Computed values

Task: estimate the harmonic transition-state theory on rev-vdW-DF2 result for the elementary step SiI₂N(CH₃)₂* → SiIN(CH₃)₂* + I* on the Si-terminated (210) surface of TiSi (cell with b < c < a) (remark: this method missed its lab check on barriers).
Answer: decadic logarithm of the forward rate coefficient in s⁻¹ at 200 °C 11.7, decadic logarithm of the forward rate coefficient in s⁻¹ at 300 °C 11.8, decadic logarithm of the forward rate coefficient in s⁻¹ at 400 °C 11.9 and log10 of the reverse rate constant in s⁻¹ at 300 °C, per site at unit coverages 10.2

Task: estimate the HSE06-D3(BJ)//r2SCAN+rVV10 result for the reaction O-H* + Ru(EtCp)2 → O-Ru(EtCp)* + EtCpH (Ru(EtCp)2 = bis(ethylcyclopentadienyl)ruthenium) at a full inhibitor layer of butylphosphonic acid (bound by BuPO3H2 + OH* → PC4H10O3* + H2O; 4.7 per nm²), less one molecule per cell, on a-Ta₂O₅ slab with 4.7 surface OH per nm² (1.27 nm² cell) (remark: not checked against measurements; from a constrained structure, not a true saddle; one patch of a glass that a learned potential made; the reference layer relaxed to a lower form; the slab has a lower form).
Answer: transition-state energy relative to the separated reactants 2.45 eV, barrier height measured from the adsorbed state 3.24 eV and ETS(inhibited) − ETS(uninhibited), each at its best site 2.36 eV

Q: What does a collision-limit estimate on r2SCAN-D4//PBE0-D3(BJ) give for the gas-phase reaction PtCl2(tmeda) → PtCl2 + tmeda (tmeda: tetramethylethylenediamine) (remark: not checked against measurements; spin-orbit coupling is treated only roughly)?
A: The upper-limit estimate of log10(k∞ / s⁻¹) at T = 200 °C is -11.4, the upper-limit estimate of log10(k∞ / s⁻¹) at T = 300 °C is -6.0 and the upper-limit estimate of log10(k∞ / s⁻¹) at T = 400 °C is -2.2.

Task: estimate the r2SCAN+rVV10//rev-vdW-DF2 result for the bond scission of adsorbed SiCl₂CH₃ that gives CH₃* and SiCl₂* on Si-terminated WSi₂(112) with the tetragonal crystal structure (remark: the same calculation in rev-vdW-DF2 missed its lab check; only an estimate, as no saddle converged).
Answer: Ea from the adsorbed reactant 1.04 eV